{"formula": "ordered Hg0.5Mg0.5Se", "sg": "P63mc, no. 186", "case": "bromine dopant on a selenium site (Br_Se) (next to 1 Hg and 3 Mg), 1 out of 16", "xc": "DFT (PBEsol)", "substitution energy [eV]": 0.10}
{"formula": "LaLuN2", "sg": "P4/mmm, no. 123", "xc": "DFT-LDA", "lattice constant a [Å]": 3.516, "lattice constant c [Å]": 4.974, "density [g/cm³]": 9.234, "mean distance to the nearest neighbour [Å]": 2.486, "shortest distance between two atoms [Å]": 2.486}